Calculated properties

Within DD-r2SCAN, the (V(As) + S(As)) complex in GaAs (overall spin moment 1 μB when the defect charge is +1, 0 μB when it is 0) (remark: one charge is never the lowest (negative U); one vibration describes it poorly; from an extrapolated curve; such barriers missed their lab check, and real ones can be far lower) is found to have a classical barrier for hole capture at charge state 0 (configuration-coordinate diagram) of 0.01 eV and a Marcus hole-capture barrier, q = 0 of 0.00 eV.
The (Bi(Si) + Au(Si)) complex in Si (overall spin moment 0 μB when the defect charge is 0, 1 μB when it is -1) was studied in HISS (remark: the spin is unsure; such barriers missed their lab check, and real ones can be far lower), where its classical barrier for electron capture at charge state 0 (configuration-coordinate diagram) equals 0.49 eV, its non-radiative electron-capture barrier by Marcus theory, starting from charge state 0 equals 0.34 eV and its Marcus hole-capture barrier, q = -1 equals 1.03 eV.
A Tc(In) center in InP (overall spin moment 1 μB when the defect charge is +1, 0 μB when it is 0) was studied in hybrid DFT (HSE06) (remark: such barriers missed their lab check, and real ones can be far lower), where its classical barrier for electron capture at charge state +1 (configuration-coordinate diagram) equals 1.55 eV, its non-radiative electron-capture barrier by Marcus theory, starting from charge state +1 equals 1.80 eV and its Marcus hole-capture barrier, q = 0 equals 0.21 eV.
A Tc(Sn) center in rutile SnO2 (overall spin moment 1 μB when the defect charge is +2, 2 μB when it is +1) was studied in DD-r2SCAN (remark: such barriers missed their lab check, and real ones can be far lower), where its classical barrier for electron capture at charge state +2 (configuration-coordinate diagram) equals 1.35 eV, its non-radiative electron-capture barrier by Marcus theory, starting from charge state +2 equals 1.26 eV, its classical barrier for hole capture at charge state +1 (configuration-coordinate diagram) equals 0.03 eV and its Marcus hole-capture barrier, q = +1 equals 0.03 eV.
A Re(Al) center in α-Al2O3 (space group R-3c) (overall spin moment 0 μB when the defect charge is +4, 1 μB when it is +3) was studied in DD-r2SCAN (remark: an unsure charge correction; the carrier changes its orbital on the way; such barriers missed their lab check, and real ones can be far lower), where its classical barrier for hole capture at charge state +3 (configuration-coordinate diagram) equals 0.00 eV and its Marcus hole-capture barrier, q = +3 equals 0.00 eV.
Within DFT (r2SCAN), a Ni(i) center in monoclinic HfO2 (space group P2_1/c) (overall spin moment 1 μB when the defect charge is +3, 0 μB when it is +2) (remark: the host also self-traps holes; from an extrapolated curve; such barriers missed their lab check, and real ones can be far lower) is found to have a classical barrier for hole capture at charge state +2 (configuration-coordinate diagram) of 0.18 eV and a Marcus hole-capture barrier, q = +2 of 0.19 eV.
Within DFT (r2SCAN), the (V(Zn) + W(In)) complex in InGaZnO4 (space group P2/m) (with an ordered cation distribution, In sublattice site surrounded by 6 O at 2.19 Å on average, net spin moment 1 μB when the charge is +2 and 0 μB when it is +1) (remark: one charge would lose its carrier to a band; such barriers missed their lab check, and real ones can be far lower) is found to have a classical barrier for electron capture at charge state +2 (configuration-coordinate diagram) of 1.25 eV and a classical barrier for hole capture at charge state +1 (configuration-coordinate diagram) of 0.28 eV.
A Cr(Ti) center in rutile (TiO2) (overall spin moment 1 μB when the defect charge is +1, 2 μB when it is 0) was studied in hybrid DFT (HSE06) (remark: depends on the cell's size; the host also self-traps holes; such barriers missed their lab check, and real ones can be far lower), where its classical barrier for hole capture at charge state 0 (configuration-coordinate diagram) equals 0.01 eV and its Marcus hole-capture barrier, q = 0 equals 0.02 eV.
The (V(Si) + B(C)) complex in 4H-SiC (on the hexagonal C and hexagonal Si sites, net moment 0 μB at charge +1 and 1 μB at charge 0) was studied in DFT (r2SCAN) (remark: one charge is never the lowest (negative U); the same atoms are lower as another defect; the spin is unsure; it has rearranged away from the named sites; the carrier changes its orbital on the way; from an extrapolated curve; such barriers missed their lab check, and real ones can be far lower), where its classical barrier for electron capture at charge state +1 (configuration-coordinate diagram) equals 0.03 eV.
Within hybrid DFT (HSE06), the (V(O) + N(O)) complex in β-Ga2O3 (at O sites with 4 Ga neighbors (average 2.01 Å) and 4 Ga neighbors (average 2.01 Å), spin moment 1 μB in the +2 charge state and 0 μB in the +1 charge state, with the +2 charge state in a metastable structure) (remark: such barriers missed their lab check, and real ones can be far lower) is found to have a classical barrier for electron capture at charge state +2 (configuration-coordinate diagram) of 0.52 eV and a non-radiative electron-capture barrier by Marcus theory, starting from charge state +2 of 0.52 eV.
Sr on Zr's site in monoclinic ZrO2 (space group P21/c) (net spin 1 μB at charge +1 and 0 μB at charge 0) was studied in DD-r2SCAN (remark: the same atoms are lower as another defect; such barriers missed their lab check, and real ones can be far lower), where its classical barrier for electron capture at charge state +1 (configuration-coordinate diagram) equals 2.29 eV.
Within DFT (r2SCAN), Fe on Ga's site next to interstitial H in wurtzite GaN (space group P63mc) (net spin 5 μB at charge +1 and 4 μB at charge 0, in a metastable form at charge +1) (remark: the carrier changes its orbital on the way; one vibration describes it poorly; from an extrapolated curve; such barriers missed their lab check, and real ones can be far lower) is found to have a classical barrier for electron capture at charge state +1 (configuration-coordinate diagram) of 0.00 eV.
A vacancy of Ge in rutile GeO2 (space group P42/mnm) (net spin 2 μB at charge -2 and 1 μB at charge -3) was studied in DFT (r2SCAN) (remark: the carrier changes its orbital on the way; such barriers missed their lab check, and real ones can be far lower), where its classical barrier for electron capture at charge state -2 (configuration-coordinate diagram) equals 0.51 eV, its non-radiative electron-capture barrier by Marcus theory, starting from charge state -2 equals 0.42 eV and its Marcus hole-capture barrier, q = -3 equals 0.03 eV.
Within HISS, Pt on Al's site in wurtzite AlN (space group P63mc) (net spin 1 μB at charge +2 and 2 μB at charge +1) (remark: from an extrapolated curve; such barriers missed their lab check, and real ones can be far lower) is found to have a classical barrier for hole capture at charge state +1 (configuration-coordinate diagram) of 0.02 eV.
A Se(C) center in cubic diamond (C) (spin state with total moment 1 μB for defect charge -1 and 0 μB for defect charge -2, metastable form of the defect at charge -1) was studied in HISS (remark: such barriers missed their lab check, and real ones can be far lower), where its classical barrier for electron capture at charge state -1 (configuration-coordinate diagram) equals 0.05 eV and its non-radiative electron-capture barrier by Marcus theory, starting from charge state -1 equals 0.02 eV.
Within hybrid DFT (HSE06), Al on Si's site next to O on N's site in β-Si3N4 (space group P63/m) (on the N site with 3 Si neighbours at a mean 1.73 Å, net spin 1 μB at charge -1 and 0 μB at charge -2) (remark: one charge is never the lowest (negative U); the pair isn't bound at some charges; such barriers missed their lab check, and real ones can be far lower) is found to have a classical barrier for electron capture at charge state -1 (configuration-coordinate diagram) of 0.02 eV, a non-radiative electron-capture barrier by Marcus theory, starting from charge state -1 of 0.02 eV and a Marcus hole-capture barrier, q = -2 of 1.54 eV.